First-principles data

Within r2SCAN+D3(BJ)-ATM, Ta substituting for Mg in MgAl2O4 [Cmcm] (1 in 10) is found to have a total spin magnetic moment of the cell of 1 μ_B and a maximum local spin moment of 0.539 μ_B. The (0 0 1) surface of Ta5NbMo6 [Immm, orthorhombic] (13.5 Å thin film) was studied in DFT (LDA) (remark: doubtful: it includes the strain energy of another functional's geometry), where its γ_surf equals 3.30 J/m2. Within DFT (r2SCAN), the (1 1 0) surface of Y5Ag [P4/mmm, tetragonal] (10.0 Å thin film) is found to have a DOS near EF (about ±0.2 eV) of 1.697 states/eV per atom. Sn(Zn) in Sc4Ru2ZnGa [R-3m, rhombohedral] (1 out of 4) was studied in r2SCAN+D3(BJ)-ATM, where its DOS near EF (about ±0.4 eV) equals 0.494 states/eV per atom. ordered V2In0.5Al0.5C [P-6m2, hexagonal] was studied in PET-OMAD-S (machine-learned potential), where its lowest q = 0 optical phonon frequency ν_opt (minus sign if imaginary) equals 86.48 cm^-1. Within hybrid DFT (HSE06), Ca(V) in Y2VO5 [C2/c, monoclinic] (1 out of 4) is found to have a calculated energy of the lowest unoccupied state relative to the highest occupied state of 2.292 eV, a total spin magnetic moment of the cell of 1 μ_B and a maximum local spin moment of 0.933 μ_B. Within DFT (PBEsol), the (1 0 1) surface of Mg2NbPd3 [P4/mmm, tetragonal] (14.1 Å thin film) is found to have a γ_surf of 1.85 J/m2. Within DFT (PBEsol), neutral V(N) in BaCuN [P42/mmc, tetragonal] (24 atoms per supercell) is found to have a DOS near EF (about ±0.4 eV) of 0.312 states/eV per atom. Within DFT (r2SCAN), La3Au2As4 [C2/m] is found to have a ΔEf of -1.17 eV/atom. Ge substituting for As (8-fold site) in La2Ir4InAs3 [P-4m2] (1 in 12) was studied in DFT (PBEsol), where its DOS near EF (about ±0.4 eV) equals 0.509 states/eV per atom. Within PET-MAD-S 1.6 (machine-learned potential), Pd5Ag2CuAuSn3 [Cm, monoclinic] is found to have a V/N of 16.9 Å³ per atom. Neutral V(C) in AlMoCN [P3m1, trigonal] (36-atom supercell, referenced to the pure elements) was studied in DFT (r2SCAN), where its defect formation enthalpy ΔHf equals 0.81 eV. Sb(As) in Sc5As4S [I4/m, tetragonal] (1 out of 16) was studied in DFT (PBEsol), where its DOS near EF (about ±0.4 eV) equals 0.247 states/eV per atom. The (10-10) surface of Y2Fe3Si [P63/mmc, hexagonal] (8.8 Å thin film) was studied in hybrid DFT (HSE06), where its calculated band gap equals 0.00 eV. The (11-20) surface of Zr2VC [P63/mmc, hexagonal] (4.8 Å thin film) was studied in DFT (r2SCAN) (remark: doubtful), where its workfunction equals 3.29 eV. In(Ge) in TaNbGe [Pnma, orthorhombic] (1 out of 8) was studied in optB88-vdW, where its DOS near EF (about ±0.4 eV) equals 0.398 states/eV per atom. Within hybrid DFT (HSE06), FeCoNi2 [P-3m1, trigonal] (remark: doubtful: the run may have ended in a false, metastable or unconverged electronic or spin state) is found to have a maximum local spin moment of 3.128 μ_B. Within SevenNet-0 (machine-learned potential), the (1 0 0) surface of Zr2MoGe2 [P4/mbm, tetragonal] (13.6 Å thin film) is found to have a γ_surf of 1.97 J/m2. Within DFT (PBEsol), ordered CsLiCd0.5Hg0.5Se2 [C222, orthorhombic] is found to have a speed of sound (longitudinal, polycrystalline) of 2.857 km s⁻¹, a transverse acoustic velocity vT in polycrystalline form of 1.653 km s⁻¹ and a Debye temperature from elastic constants of 180.8 K. Neutral C(i) in hexagonal niobium diboride (24 atoms per supercell) was studied in AM05, where its DOS near EF (about ±0.4 eV) equals 0.298 states/eV per atom. Within DFT (r2SCAN), Cl(Se) (site 1 of 2) in scandium(III) selenide [C2/m, monoclinic] (1 out of 18) is found to have a lattice constant a of 6.663 Å, a unit-cell edge length b of 11.52 Å, a c lattice constant of 6.659 Å, a mean dopant–neighbour distance over the 4 closest atoms of 2.765 Å and a ΔV/V (per-atom volumes) of -0.838 %. Within vdW-DF3-opt1, the (1 1 0) surface of filled Re3B-type V3PN (11.7 Å thin film) is found to have a DOS near EF (about ±0.2 eV) of 0.852 states/eV per atom. Neutral V(In) in Ti2InN [R3m, rhombohedral] (28 atoms per supercell) was studied in DFT (r2SCAN), where its DOS near EF (about ±0.4 eV) equals 0.600 states/eV per atom. TaNbInC [P-6m2] was studied in PET-OMat-S (machine-learned potential), where its shear modulus (VRH average) equals 94.28 GPa, its Hill Young's modulus EH equals 234.8 GPa, its elastic stiffness constant C11 equals 265.3 GPa, its elastic stiffness constant C12 equals 75.12 GPa, its elastic stiffness constant C13 equals 109.5 GPa and its elastic stiffness constant C33 equals 268.5 GPa. Within OFR2, P(Sb) (4-fold site) in ordered BaCu2As0.5Sb1.5 [C222, orthorhombic] (1 out of 9) (remark: doubtful: it includes the strain energy of another functional's geometry) is found to have a ΔE_sub of -0.19 eV. ordered Zr1.5Ti2.5AuAg [Imm2, orthorhombic] was studied in PET-OMat-S (machine-learned potential), where its ΔEf equals -0.22 eV/atom. Within DFT (PBEsol), BaSrSbI [R3m, rhombohedral] is found to have a hole effective mass (harmonic mean over directions) of 0.517 m₀. Neutral V(Hf) in HfGaAl2 [I4/mmm, tetragonal] (36-atom supercell, referenced to the pure elements) was studied in hybrid DFT (HSE06) (remark: doubtful: it includes the strain energy of another functional's geometry), where its defect formation enthalpy ΔHf equals 3.03 eV. Within DFT (r2SCAN), neutral V(Ni) in MgNi2O4 [Cmcm, orthorhombic] (42 atoms per supercell) (remark: doubtful: the average over energy may be far from the value at the Fermi level itself, and can even change the other way) is found to have a spin polarisation of the electronic states near the Fermi level of 60.55 %. Neutral Ga(Sb) (next to 4 In) in In4Ga2As3Sb3 [Pm, monoclinic] (24-atom supercell, referenced to the pure elements) was studied in DFT (r2SCAN) (remark: doubtful: it includes the strain energy of another functional's geometry), where its defect formation enthalpy ΔHf equals 1.05 eV. Within hybrid DFT (HSE06), a neutral Te-on-P antisite in CoPTe [Pmn21] (24-atom cell) is found to have a DOS near EF (about ±0.4 eV) of 0.319 states/eV per atom. gamma′-TaCo3 was studied in HISS, where its DOS near EF (about ±0.4 eV) equals 0.340 states/eV per atom.